{"formula": "Ru(cyclo[CH2CHCHCHCHCH])(C6H6)* dissociation to Ru(C6H6)* + cyclo[CH2CHCHCHCHCH]* over the Al/Ru-terminated (110) facet of RuAl", "xc": "rev-vdW-DF2", "r(Ru···C) of the scissile bond in the transition structure [Å]": 2.75, "abs(ν_imag) at the TS, rigid slab [cm^-1]": 55, "net atomic Bader charges summed over the adsorbate in the transition state [e]": -1.20, "change in forward activation energy on including zero-point energy [eV]": 0.03}
{"formula": "reaction Ru(Me-amd)2(CO)2* → Ru(Me-amd)2(CO)* + CO* on Ru(0001) precovered with 5.7 CO per nm²", "case": "1.59 nm² cell, Me-amd: N,N'-dimethylacetamidinate", "xc": "rev-vdW-DF2", "r(Ru···C) of the scissile bond in the transition structure [Å]": 2.78, "abs(ν_imag) at the TS, rigid slab [cm^-1]": 92, "net atomic Bader charges summed over the adsorbate in the transition state [e]": -0.60, "change in forward activation energy on including zero-point energy [eV]": -0.04}
{"formula": "reaction Ru(chd)(CO)* → Ru(chd)* + CO* on Ru/Si-terminated CsCl-type RuSi(110) precovered with 14.4 Si per nm²", "case": "0.97 nm² cell, chd: 1,3-cyclohexadiene", "xc": "rev-vdW-DF2", "remark": "the saddle has no imaginary mode on a rigid slab", "r(Ru···C) of the scissile bond in the transition structure [Å]": 2.66, "net atomic Bader charges summed over the adsorbate in the transition state [e]": -1.19, "change in forward activation energy on including zero-point energy [eV]": -0.04}